Computed values

## PdAl3 [P21/m], Zn substituting for Al (3-fold site), 1 in 36
r²SCAN results
substitution energy: -0.06 eV

## Nb$_3$W$_3$Mo$_2$ intermetallic [Immm], (0 1 0) face, 9.0 Å film
optB88-vdW results
work function φ: 4.25 eV

## SrNiAs$_2$ (strontium nickel arsenide) [Cmcm], (1 0 0) face, 8.7 Å film
PBEsol results
DOS within ~0.2 eV of E$_F$: 0.494 states/eV per atom

## IrCo2NiGa4 [R-3m], (10-10) surface, 3.6 Å film
HSEsol results
work function φ: 4.36 eV

## Mg8AuAl2 [Immm], neutral Au vacancy, 44-atom cell
PBEsol results
DOS within ~0.4 eV of E$_F$: 0.366 states/eV per atom

## pyrite-type SnO$_2$, point defect Ir$_{\mathrm{Sn}}$, 1 in 8
PBEsol+SOC results
remark: doubtful: the moment doesn't fit the electron count, so bands are partly filled on this k-mesh
M$_{tot}$ per cell: 0.757 μ_B
largest single-site spin moment (m$_{max}$): 0.439 μ_B
maximum absolute local orbital moment: 0.296 μ_B

## Mg2Hf2Zr [I4/mmm], neutral Mg vacancy, 25-atom cell
MS-B86bl results
DOS within ~0.4 eV of E$_F$: 0.780 states/eV per atom

## VRuTe3 [R-3]
PBEsol results
net magnetic moment μ: 0.30 μB per atom

## CaMgLa$_4$Se$_2$S$_4$ [Pm]
r²SCAN results
theoretical band gap: 0.00 eV

## orthorhombic Ag2ZnGeS4 [Pmn2_1], Sb_Zn center, 1 out of 4
HSE06 results
remark: doubtful: it includes the strain energy of another functional's geometry
substitution energy: 3.13 eV

## Ga3Al3NAs5 [Pm], neutral Ga-on-Al antisite (next to 1 N), 24-atom cell
r²SCAN results
DOS within ~0.4 eV of E$_F$: 0.018 states/eV per atom

## LaIr2Ge2 [P4/nmm], (100) surface, 6.4 Å film
optB88-vdW results
remark: doubtful: it includes the strain energy of another functional's geometry
surface energy γ: 1.39 J/m^2

## ZrTiAs2Te2 [Imm2], (100) surface, 7.2 Å film
r²SCAN results
work function φ: 4.62 eV

## Cd$_9$SnSe$_8$ (cadmium tin selenide) [Cm], middle pair
HSE06 results
remark: doubtful: it includes the strain energy of another functional's geometry
E(pair) − E(isolated defects): -0.573 eV

## CaIr$_4$Si$_2$ (calcium iridium silicide) [P4$_2$/mnm], (0 0 1) face, 3.8 Å film
r²SCAN results
work function φ: 4.38 eV

## K2NaMnCl6 [I4/m]
DD-PBE0 results
remark: doubtful
theoretical largest gap near E$_F$: 2.691 eV

## KLiO (potassium lithium oxide) [Cmce], (0 0 1) face, 12.8 Å film
r2SCAN+D3(BJ)-ATM results
surface energy γ: 1.10 J/m^2

## Ti$_6$CN$_5$ [P$\bar{3}$m1], point defect P$_{\mathrm{N}}$ (site 3 of 3), 1 in 20
GAM results
remark: doubtful: it includes the strain energy of another functional's geometry
substitution energy: 2.88 eV

## Nb$_2$GaN (niobium gallium nitride) [P6$_3$/mmc], (11$\bar{2}$0) face, 7.8 Å film
PET-OMAD-S (machine-learned potential) results
surface energy γ: 2.02 J/m^2

## zinc-blende Si$_{0.5}$Ge$_{0.5}$ [F$\bar{4}$3m]
HSE06 results
theoretical largest gap near E$_F$: 1.253 eV
theoretical highest occupied to lowest unoccupied eigenvalue gap: 1.253 eV
experimental value: Si0.5Ge0.5 (alloy, amorphous): optical gap 1.45 eV (film, hydrogenated a-Si,Ge:H, about 50 at.% Ge, glow discharge, Tauc plot)

## Cu$_2$InSn intermetallic [Pmmn]
LDA results
DOS within ~0.2 eV of E$_F$: 0.345 states/eV per atom

## α-quartz GeO2 [P3121], Ni substituting for Ge, 1 in 9
r²SCAN results
lattice parameter a: 4.992 Å
lattice parameter c: 5.677 Å
mean distance between the dopant and its 4 nearest neighbours: 1.788 Å
relative change in volume per atom: 0.186 %

## Ti$_3$Te (titanium telluride), (111)-oriented slab, about 7 Å thick, with Zr for the outermost Ti
r²SCAN results
work function φ: 3.91 eV

## SiO2 [P1], F substituting for O (site 7 of 8), 1 in 16
PBEsol results
M$_{tot}$ per cell: 1 μ_B